First-principles data

Q: What does HSEsol give for rhombohedral Li2TaNbO6 in R3, rhombohedral (remark: doubtful: it includes the strain energy of another functional's geometry)?
A: The ΔE_mix vs. R3c LiTaO3 and R3c LiNbO3 is 1.798 meV atom⁻¹.